DFT results

According to r²SCAN, substitutional Ga on Si site 1 (2 Ge and 2 Si neighbors) in layer 4 of the a-Ti0.50(Si,Ge)0.50/Si0.5Ge0.5 interface (sample 1) has a dopant-induced volume change of 1.81 Å^3, an energy left over after taking out the dopant atom of 0.00097 eV and a residual volume change after dopant removal (absolute value) of 0.15 Å^3.